Simulation summary

With LAK, we obtain for GaH₃ (space group Immm) (remark: doubtful: it includes the strain energy of another functional's geometry) a formation energy of 0.25 eV/atom.

With PBEsol, we obtain for Zr2PdAu (space group P4/mmm) a formation energy of -0.58 eV/atom.

With SG4, we obtain for Pd₅Ge₇ (space group I4mm) a formation energy of -0.35 eV/atom.

With r2SCAN+rVV10, we obtain for MgGa₃O (space group Pm3̄m) a formation energy of -0.14 eV/atom.

With PET-MAD-S 1.6 (machine-learned potential), we obtain for Cs₄Li₄Te₃Se (space group I4mm) a formation energy of -1.30 eV/atom.

With PBEsol, we obtain for Mg2CdCuS4 (space group R3m) a formation energy of -0.85 eV/atom.

With PBEsol, we obtain for ordered AlP₀.₅Sb₀.₅ (space group Pmc2₁) a formation energy of -0.30 eV/atom.

Calculations on ordered BaSe₀.₈Te₀.₂ (space group I4/m) with r2SCAN yield a formation energy of -2.32 eV/atom.

With PET-MAD-S 1.6 (machine-learned potential), we obtain for ZnHg₃SeTe₃ (space group R3m) a formation energy of -0.32 eV/atom.

Calculations on Sc₄Ga₃Si₅ (space group Cm) with PET-OMat-S (machine-learned potential) yield a formation energy of -0.44 eV/atom.

Calculations on K₄Ga₃BC₄ (space group Imm2) with SevenNet-l3i5 (machine-learned potential) (remark: doubtful: it relaxed to a cell whose proportions differ from the given one's by over 8%) yield a formation energy of 0.47 eV/atom.

Calculations on Hf₄CN₃ (space group Pm3̄m) with HSE06 yield a formation energy of -1.64 eV/atom.

With r2SCAN, we obtain for SmTlSe₂ (space group R3̄m) a formation energy of -1.47 eV/atom.

With r2SCAN-L, we obtain for LiTeF₆ (space group Fm3̄m) a formation energy of -2.21 eV/atom.

Calculations on Pt7Zn (space group Fm-3m) with MS2 (remark: doubtful: it includes the strain energy of another functional's geometry) yield a formation energy of -0.19 eV/atom.

Calculations on AgP3O6 (space group P2/m) with r2SCAN yield a formation energy of -1.03 eV/atom.